{"compound": "SrPtGa₃", "space_group": "I4mm, No. 107", "system": "Zn_Pt, 1-in-5 replacement", "method": "r2SCAN+SOC", "remark": "doubtful: it includes the strain energy of another functional's geometry", "substitution energy [eV]": 1.42}
{"compound": "Cu₂CdSnS₂Se₂", "space_group": "C2, No. 5", "system": "As_Se, 1-in-8 replacement", "method": "r2SCAN+SOC", "remark": "doubtful: it includes the strain energy of another functional's geometry", "substitution energy [eV]": 1.09}
{"compound": "ScHfZr₂N", "space_group": "P2/m, No. 10", "system": "W_Sc, 1-in-6 replacement", "method": "r²SCAN", "substitution energy [eV]": 0.50}
{"compound": "Li₂CaHfF₈", "space_group": "I4̄, No. 82", "system": "Se_F (next to 1 Hf and 1 Li), 1-in-32 replacement", "method": "r²SCAN", "substitution energy [eV]": 7.06}
{"compound": "Hg₃Zn₂Se₅", "space_group": "Cm, No. 8", "system": "Ag_Hg (site 2 of 3), 1-in-9 replacement", "method": "MACE-MPA-0+D3(BJ) (machine-learned potential)", "substitution energy [eV]": 0.36}
{"compound": "AsSBr", "space_group": "P21/m", "system": "Zn substituting for As, 1 in 8", "method": "r2SCAN+D3(BJ)-ATM", "substitution energy [eV]": -0.75}
{"compound": "Ti3NbN4", "space_group": "Pm-3m", "system": "Fe substituting for Ti, 1 in 12", "method": "mBEEF", "remark": "doubtful: it includes the strain energy of another functional's geometry", "substitution energy [eV]": 3.36}
{"compound": "hcp Y", "space_group": "P63/mmc", "system": "Ta substituting for Y, 1 in 36", "method": "TM", "remark": "doubtful: it includes the strain energy of another functional's geometry", "substitution energy [eV]": 1.67}